First-principles data

We ran r2SCAN meta-GGA on ZrZnPbAl (Pmmm) (remark: doubtful) and found that its average Fermi velocity is 6.247 10⁵ m/s.
We ran TM on MgAuP (P6₃/mmc) and found that its volume is 17.7 Å^3/atom.